Computed values

r2SCAN ΔSCF on r2SCAN+rVV10 geometries gives a surface O atom (bonded to H and Al, and to Al of the adsorbate; 0.2 Å below the adsorbate-free surface's top heavy atom) beside intact adsorbed AlHMe2 on a-Al2O3 with OH coverage of 7.2 nm⁻² (adsorbate coverage of 0.90 per nm²) (remark: its lab check passed, but had no case like this; one small patch, and a learned potential made the glass; the surface is metastable, as it has a lower form; a bond of the surface opens) an E_B(O 1s) (adsorbate-free surface E_vac = 0, calibrated to one experimental line) of 538.07 eV, a ΔE_B(O 1s) relative to the substrate line of 2.04 eV, an O 1s initial-state shift vs. the substrate line of 1.08 eV and a core-hole screening contribution to the O 1s BE shift relative to the substrate signal of 0.96 eV.
r2SCAN+rVV10//rev-vdW-DF2 predicts that Al(acac)I adsorbed on Al-terminated θ-CuAl2(001) (acac: acetylacetonate) (remark: the same calculation in rev-vdW-DF2 missed its lab check; the surface itself rearranges) has a formation energy relative to Al(s), CH4(g), H2O(g), HI(g) and H2(g) of 1.16 eV.
CCSD(T)//ωB97X-D3(BJ) gives F⁻ formation from gaseous RuFCl3 by electron-induced ion-pair dissociation, leaving RuCl3⁺ (remark: not checked against measurements; some of this molecule's thresholds have a large triples correction; a ground state's spin is unsure) a thermochemical threshold at 0 K of 9.35 eV.
LAK on r2SCAN geometries predicts that an O atom (neighbours Ga at 1.86 Å (which has 4 O), Zn at 1.98 Å (2 O), Zn at 2.01 Å (5 O), In at 2.30 Å (5 O); 3.09 Å from the defect) at an O vacancy (charge +1; the missing O was bonded to 2 In, 1 Ga and 1 Zn; nearest metals Zn at 1.7 Å, Ga at 1.9 Å, In at 2.3 Å, In at 2.7 Å and Zn at 3.8 Å) in low-density amorphous structure of InGaZnO4 at 5.53 grams per cubic centimetre (remark: a learned potential made the glass; this form is never the stable one in HSE06) has a s-channel spin population in the atom's projector augmented-wave sphere of 0.004 electrons and an on-site p spin magnetisation within the PAW radius of 0.059 electrons.